Calculated properties

| Crystal | Symmetry | Method | Refractive index at long wavelengths | Electronic permittivity | Refractive index at 589 nm | Birefringence at long wavelengths | Birefringence at 589 nm | Onset of direct absorption at 1 per μm [eV] |
|---|---|---|---|---|---|---|---|---|
| orthorhombic Ca2Pb | #62 | r2SCAN shifted to the HSE06 gap | 4.00 | 16.0 | 4.05 | 0.246 | 1.100 | 1.10 |